DFT results

We ran HSE06 on interstitial hydrogen close to the interface between pseudomorphic In₀.₅Ga₀.₅P and GaAs(001) (4.2 Å into the GaAs from interface 1, bonded to 1 As + 1 Ga at charge +1, bonded to 1 Ga at charge -1) (remark: one site in one model; its depth differs with its charge) and found that its total spin magnetization in charge state -1 is 0.00 Bohr magnetons, its H–Ga bond length, the shortest bond of the H atom, in charge state -1 is 1.656 Å and its IAO charge of the H atom, charge state -1 is -0.19 e.